Simulation summary

Bi-doped Cu(100) with 0.25 ML Bi substituted in the surface layer by r2SCAN+rVV10 (remark: the added element's arrangement is assumed) → electron work function 4.19 eV
otherwise H-terminated Ge(001)-(2×1), reaction F* + H* → HF(g) (recombinative desorption) at facing atoms of two dimer rows (Ge-F and Ge-H), in-plane supercell area 2.56 nm² by rev-vdW-DF2//r2SCAN+rVV10 (remark: r2SCAN+rVV10 missed its lab check on barriers; a state with two lone dangling bonds may have a lower, spin-polarized form) → activation barrier 1.78 eV, reverse activation barrier measured from the adsorbed final state 0.38 eV, overall activation energy, largest rise from any state to a later one, with desorption included 1.86 eV